{"compound": "an isolated pair of neutral Be and Cs atoms", "system": "lowest electronic state found, spin-unrestricted", "method": "scalar-relativistic Hartree-Fock", "remark": "unlike r2SCAN's", "net number of unpaired electrons at 0.45 Å": 1, "net number of unpaired electrons at 0.5 Å": 1, "net number of unpaired electrons at 2.2 Å": 3}
{"compound": "isolated Br⁰–La⁰ atom pair", "system": "lowest electronic state found, spin-unrestricted", "method": "scalar-relativistic r2SCAN", "remark": "spin-contaminated, so the true ground state's may differ", "net number of unpaired electrons at 0.7 Å": 0.00, "net number of unpaired electrons at 1.4 Å": 2}
{"compound": "an isolated pair of neutral Cu and W atoms", "system": "lowest electronic state found, spin-unrestricted", "method": "scalar-relativistic Hartree-Fock", "remark": "unlike r2SCAN's", "net number of unpaired electrons at 0.35 Å": 3, "net number of unpaired electrons at 0.5 Å": 1}
{"compound": "isolated Sc⁰–W⁰ atom pair", "system": "lowest electronic state found, spin-unrestricted", "method": "scalar-relativistic MP2", "remark": "less sure, as one determinant describes the pair poorly; unlike r2SCAN's", "net number of unpaired electrons at 1.8 Å": 1, "net number of unpaired electrons at 2 Å": 1}
{"compound": "isolated Ne⁰–Pb⁰ atom pair", "system": "lowest electronic state found, spin-unrestricted", "method": "scalar-relativistic r2SCAN", "net number of unpaired electrons at 1.2 Å": 2, "net number of unpaired electrons at 1.3 Å": 2, "net number of unpaired electrons at 1.4 Å": 2, "net number of unpaired electrons at 1.5 Å": 2, "net number of unpaired electrons at 1.6 Å": 2, "net number of unpaired electrons at 1.8 Å": 2}
{"compound": "isolated Sc⁰–Lu⁰ atom pair", "system": "lowest electronic state found, spin-unrestricted", "method": "scalar-relativistic r2SCAN", "net number of unpaired electrons at 0.7 Å": 2, "net number of unpaired electrons at 0.8 Å": 2, "net number of unpaired electrons at 0.9 Å": 0.00, "net number of unpaired electrons at 1 Å": 0.00, "net number of unpaired electrons at 1.1 Å": 4, "net number of unpaired electrons at 1.2 Å": 4}
{"compound": "isolated Li⁰–Sc⁰ atom pair", "system": "lowest electronic state found, spin-unrestricted", "method": "scalar-relativistic r2SCAN", "net number of unpaired electrons at 0.07 Å": 6, "net number of unpaired electrons at 0.1 Å": 4, "net number of unpaired electrons at 0.125 Å": 4, "net number of unpaired electrons at 0.15 Å": 4, "net number of unpaired electrons at 0.2 Å": 2, "net number of unpaired electrons at 0.25 Å": 2}
{"compound": "an isolated pair of neutral F and W atoms", "system": "lowest electronic state found, spin-unrestricted", "method": "scalar-relativistic CCSD(T)", "remark": "unlike r2SCAN's", "net number of unpaired electrons at 1.6 Å": 3}
{"compound": "isolated Ne⁰–Fe⁰ atom pair", "system": "lowest electronic state found, spin-unrestricted", "method": "scalar-relativistic r2SCAN", "net number of unpaired electrons at 1.8 Å": 4, "net number of unpaired electrons at 2 Å": 4, "net number of unpaired electrons at 2.2 Å": 4, "net number of unpaired electrons at 2.4 Å": 4, "net number of unpaired electrons at 2.6 Å": 4, "net number of unpaired electrons at 2.8 Å": 4}
{"compound": "isolated Na⁰–Sc⁰ atom pair", "system": "lowest electronic state found, spin-unrestricted", "method": "scalar-relativistic MP2", "remark": "unlike r2SCAN's", "net number of unpaired electrons at 0.125 Å": 0.00, "net number of unpaired electrons at 0.2 Å": 2, "net number of unpaired electrons at 1 Å": 2, "net number of unpaired electrons at 1.1 Å": 2, "net number of unpaired electrons at 1.2 Å": 2, "net number of unpaired electrons at 2.6 Å": 0.00}
{"compound": "an isolated pair of neutral Zn and Pb atoms", "system": "lowest electronic state found, spin-unrestricted", "method": "scalar-relativistic LDA", "remark": "unlike r2SCAN's", "net number of unpaired electrons at 0.35 Å": 4}
{"compound": "an isolated pair of neutral Ne and Cs atoms", "system": "lowest electronic state found, spin-unrestricted", "method": "scalar-relativistic Hartree-Fock", "remark": "unlike r2SCAN's", "net number of unpaired electrons at 0.6 Å": 3}
{"compound": "isolated Ga⁰–Pb⁰ atom pair", "system": "lowest electronic state found, spin-unrestricted", "method": "scalar-relativistic Hartree-Fock", "remark": "unlike r2SCAN's", "net number of unpaired electrons at 0.35 Å": 1, "net number of unpaired electrons at 2 Å": 3}
{"compound": "an isolated pair of neutral Au and Bi atoms", "system": "lowest electronic state found, spin-unrestricted", "method": "scalar-relativistic ωB97M-V", "remark": "unlike r2SCAN's", "net number of unpaired electrons at 0.6 Å": 4}
{"compound": "an isolated pair of neutral K and Br atoms", "system": "lowest electronic state found, spin-unrestricted", "method": "scalar-relativistic r2SCAN", "remark": "spin-contaminated, so the true ground state's may differ", "net number of unpaired electrons at 1.5 Å": 0.00}
{"compound": "an isolated pair of neutral Ca and Au atoms", "system": "lowest electronic state found, spin-unrestricted", "method": "scalar-relativistic r2SCAN", "net number of unpaired electrons at 2.2 Å": 1}